DFT results

DFT-LDA gives Cu1 Hf1 Ru2 [P4/mmm, tetragonal] (at 12 GPa) a density of electronic states g(E) within roughly 0.2 eV on either side of the Fermi level of 1.040 states/eV per atom.